At the BLYP level, Co₃Cu₂ (P-3m1, no. 164) (uniaxially strained by +2.4% along [0001]) shows a magnetization M of 0.9 μB/atom.